Compound, Symmetry, System, Theory, Remark, Largest local spin magnetic moment μ_spin [μ_B], expt.
La2FeAlO6, P4/mmm, pressure: 3 GPa, PBE, doubtful, 2.102, -
EuSrAsI, R3m, shear strain of +4.5% between the [1-100] and [0001] directions, r2SCAN, -, 6.554, -
VOBrI, -, "sheet, on the lattice of NbOBrI", HSE06, -, 1.138, -
rutile nickel fluoride, -, uniaxial [110] strain of +1.6%, PBE+U, -, 1.811, "unstrained NiF2 (tetragonal, P42/mnm): ordered moment = 2 μB (for Ni, 23 K)"